When Ta2IrNi8 [C2/m] (-0.75% biaxial strain in the (001) plane) is calculated with HSE06, the computed E_g is 0.00 eV.

When monoclinic Al₃InN₂As₂ [Cm, no. 8] (at 3 GPa) is calculated with OFR2, the computed E_g is 0.00 eV.

We ran HSE06 on tetragonal Zn₂HgMgO₄ [I4̄2m, no. 121] (remark: doubtful: it includes the strain energy of another functional's geometry) and found that its ΔH_f is -1.47 eV atom⁻¹.

When β-PbO [Pbcm, no. 57] is calculated with r²SCAN+D3(BJ), the shear modulus (VRH average) is 13.75 GPa, the isotropic Young's modulus in the Voigt–Reuss–Hill (VRH) scheme is 35.49 GPa and the Hill-averaged Poisson ratio is 0.291.

When monoclinic Ni₂Mg₂Si₃ [C2/m, no. 12] is calculated with GAM, the V/N is 13.2 Å³/atom.

We ran LDA on orthorhombic NiTaGe [Pnma, no. 62] and found that its density of states N(E) averaged over approximately E_F ± 0.4 eV is 0.531 states/eV per atom.

When rhombohedral CaRb₂Se₂O₈ [R3̄m, no. 166] ((0001)-plane biaxial strain: -1.5%) is calculated with DSH, the computed E_g is 8.62 eV.

We ran r²SCAN+rVV10 on tetragonal ZrBi₂Cu₂O₄Se₂ [I4/mmm, no. 139] and found that its hole conductivity effective mass (directional harmonic mean) is 0.664 mₑ.